Ni2Cu2Al3 (I4mm), +1.2% biaxial strain in the (001) plane
functional: r2SCAN
lattice strain Δd/d0 of the (001) planes: -1.697 %